First-principles data

When a free-standing (112) film of 4 cation layers cut from tetragonal (P42/nmc) HfO2 (indexed on a 3.6 × 3.6 × 5.2 Å cell, bare) is calculated with PBEsol on r2SCAN+rVV10 geometries (remark: not checked against measurements), the energy of the parent bulk crystal relative to the bulk monoclinic (P21/c) phase is 134.8 meV per cation.
When a free-standing (011) slab of polar orthorhombic (Pca21) Hf₀.₅Zr₀.₅O₂ with 8 cation layers (polar c axis, alternating Hf/Zr planes, 2 × (O → 2 F) per 37 Å² surface cell on each side) is calculated with PBEsol on r2SCAN+rVV10 geometries (remark: not checked against measurements), the energy of the parent bulk crystal relative to the bulk monoclinic (P21/c) phase is 55.2 meV per cation and the vacuum level (VL) offset of the +P face with respect to the −P face is -1.49 eV.
When a freestanding (110)-oriented tetragonal ZrO₂ (P42/nmc) thin film with a thickness of 6 cation layers (indexed with a = 3.6 Å, b = 3.6 Å, c = 5.2 Å, no adsorbates) is calculated with r2SCAN+rVV10 (remark: not checked against measurements), the energy of the parent bulk crystal relative to the bulk monoclinic (P21/c) phase is 60.9 meV per cation.